DFT results

PBEsol ΔSCF on r2SCAN+rVV10 geometries gives a C atom (in C2H8NOSi; bonded to 3 H and N; one of 2 alike) of the adsorbed product of the step O-SiH(NMe2)2* + H2O → O-SiH(NMe2)(OH)* + HNMe2 (earlier: SiH(NMe2)3 binds at O-H and loses NMe2 as HNMe2) on α-cristobalite SiO$_{2}$(101) slab with single (Q3) silanols at a coverage of 4.9 nm⁻² (coverage 0.61 × 10¹⁴ cm⁻²) (remark: not checked against measurements; the product may have lower forms) a core-level C 1s binding-energy shift (relative to C bonded to 3 H and N in gaseous SiH(NMe2)3) of 0.15 eV.

r2SCAN ΔSCF on r2SCAN+rVV10 geometries predicts that a C atom (in C12H33HfN4; bonded to 3 H and C; 1.1 Å above the adsorbate-free surface's top heavy atom) of reacted Hf(NEtMe)4 (turned into C12H33HfN4 (with H from the slab, on O)) on amorphous Al2O3 with 7.2 OH per nm² (coverage 0.45 per nm²) (remark: not checked against measurements; one small patch, and a learned potential made the glass; the surface is metastable, as it has a lower form; other products may be lower) has a core-level C 1s binding-energy shift (relative to C bonded to 3 H and C in gaseous Hf(NEtMe)4) of 0.35 eV, an initial-state part of the C 1s shift (relative to C bonded to 3 H and C in gaseous Hf(NEtMe)4) of 1.16 eV and a final-state (screening) part of the C 1s shift (relative to C bonded to 3 H and C in gaseous Hf(NEtMe)4) of -0.81 eV.

r2SCAN ΔSCF on r2SCAN+rVV10 geometries gives a C atom (bonded to 2 H, N and C) of intact adsorbed HNEtMe on bare (110) face of RuAl (coverage 1.00 × 10¹⁴ cm⁻²) (remark: not checked against measurements) a core-level C 1s binding-energy shift (relative to C bonded to 2 H, N and C in gaseous HNEtMe, after adding the adsorbate-free surface's work function) of -0.38 eV, an initial-state part of the C 1s shift (relative to C bonded to 2 H, N and C in gaseous HNEtMe, after adding the adsorbate-free surface's work function) of 1.73 eV and a final-state (screening) part of the C 1s shift (relative to C bonded to 2 H, N and C in gaseous HNEtMe, after adding the adsorbate-free surface's work function) of -2.11 eV.

PBEsol ΔSCF on r2SCAN+rVV10 geometries gives a C atom (in C2H5O; bonded to 2 H, O and C) of reacted EtOH (split into C2H5O (on Ga) and H (on N)) on bare (10$\bar{1}$0) face of GaN (coverage 1.01 × 10¹⁴ cm⁻²) (remark: not checked against measurements; other products may be lower) a core-level C 1s binding-energy shift (relative to C bonded to 2 H, O and C in gaseous EtOH) of -1.80 eV.

r2SCAN ΔSCF on r2SCAN+rVV10 geometries predicts that a C atom (in CH3; bonded to 3 H, and to Si of the surface) of reacted AlMe2Cl (split into CH3AlCl (on Si) and CH3 (on Si)) on bare Si(100), with buckled dimers (p(2×2)) (coverage 0.85 per nm²) (remark: not checked against measurements; other products may be lower) has a core-level C 1s binding-energy shift (relative to C bonded to 3 H and Al in gaseous AlMe2Cl) of -1.19 eV, an initial-state part of the C 1s shift (relative to C bonded to 3 H and Al in gaseous AlMe2Cl) of 0.76 eV and a final-state (screening) part of the C 1s shift (relative to C bonded to 3 H and Al in gaseous AlMe2Cl) of -1.95 eV.

PBEsol ΔSCF on r2SCAN+rVV10 geometries predicts that a C atom (bonded to O and S, and to Co of the surface) of intact adsorbed COS on clean CoSi$_{2}$(111) surface with Si–Co–Si trilayer termination (coverage 0.91 × 10¹⁴ cm⁻²) (remark: not checked against measurements; at best metastable, as a reacted form is lower) has a core-level C 1s binding-energy shift (relative to C bonded to O and S in gaseous COS, after adding the adsorbate-free surface's work function) of -4.37 eV.

PBEsol ΔSCF on r2SCAN+rVV10 geometries gives a C atom (bonded to 2 F, and to O and Ga of the surface) of intact adsorbed CF2 on amorphous InGaZnO$_{4}$ surface with OH at an areal density of 6.9 nm⁻² (coverage 0.86 × 10¹⁴ cm⁻²) (remark: not checked against measurements; one small patch, and a learned potential made the glass; the surface is metastable, as it has a lower form; a bond of the surface opens) a core-level C 1s binding-energy shift (relative to C bonded to 2 F in gaseous CF2) of -3.94 eV.

r2SCAN ΔSCF on r2SCAN+rVV10 geometries gives a C atom (bonded to 2 H, O and C) of intact adsorbed SiMe3(OEt) on bare Mo(110) slab (coverage 0.89 × 10¹⁴ cm⁻²) (remark: not checked against measurements) a core-level C 1s binding-energy shift (relative to C bonded to 2 H, O and C in gaseous SiMe3(OEt), after adding the adsorbate-free surface's work function) of -0.77 eV, an initial-state part of the C 1s shift (relative to C bonded to 2 H, O and C in gaseous SiMe3(OEt), after adding the adsorbate-free surface's work function) of 1.80 eV and a final-state (screening) part of the C 1s shift (relative to C bonded to 2 H, O and C in gaseous SiMe3(OEt), after adding the adsorbate-free surface's work function) of -2.57 eV.